Simulation summary

PBEsol on HSE06 geometries run on C in Fd-3m, Na_C center, charge -2, spin 1/2, about C3v symmetry, nucleus: C with 4 C at 1.52 to 1.54 Å, 3.63 Å from the atom with the most spin, mean of 3 alike (remark: not a gapped ground state in this method) finished: isotropic ¹³C hyperfine coupling constant = 6.12 MHz, b(¹³C) (where A∥ = a + 2b) = 0.93 MHz, spin density integrated over the atom's Voronoi cell = 0.007 electrons
PBEsol on HSE06 geometries run on 4H-SiC in P63mc, F on C's site next to Si on C's site, 4H polytype, charge 0, spin 1/2, on the quasi-cubic site of C and the quasi-cubic site of C, about C1 symmetry, nucleus: C with 4 Si at 1.86 to 1.91 Å, 4.98 Å from the atom with the most spin finished: isotropic ¹³C hyperfine coupling constant = 29.4 MHz, b(¹³C) (where A∥ = a + 2b) = 4.86 MHz, spin density integrated over the atom's Voronoi cell = 0.045 electrons